Calculated properties

orthorhombic WTe2; PET-OMAD-S (machine-learned potential) (remark: doubtful: it includes the strain energy of another functional's geometry); formation energy -0.07 eV/atom; vs experiment: formation enthalpy -38 kJ/mol (single crystal, 298.15 K, fluorine combustion calorimetry)
SnPbGe2Se2S2 (P1, no. 1); DFT (PBEsol); formation energy -0.35 eV/atom
Co2Ag (I4/mmm, no. 139); DFT (PBEsol); formation energy 0.27 eV/atom
B6N3AsP2 (P31m, no. 157); PET-OMat-S (machine-learned potential); formation energy -0.13 eV/atom
Mo3FeCo2B3 (Amm2, no. 38); MACE-MPA-0 (machine-learned potential); formation energy -0.38 eV/atom
Co2Cu (P2/m, no. 10); PET-OMat-S (machine-learned potential); formation energy 0.13 eV/atom
HfWC (P3m1, no. 156); SevenNet-l3i5 (machine-learned potential); formation energy -0.40 eV/atom
Co2SbAsSe2 (P21, no. 4); DFT (PBEsol); formation energy -0.39 eV/atom
HfGe2N4 (R3m, no. 160); SevenNet-l3i5 (machine-learned potential); formation energy -0.42 eV/atom
Mg2SSe (R3m, no. 160); SevenNet-l3i5+D3(BJ) (machine-learned potential); formation energy -1.35 eV/atom
CoPtSi2 (Pmc21); DFT-LDA (remark: doubtful: it includes the strain energy of another functional's geometry); formation energy -0.71 eV/atom
MgZn4S5 (Imm2, no. 44); MACE-MPA-0 (machine-learned potential); formation energy -0.93 eV/atom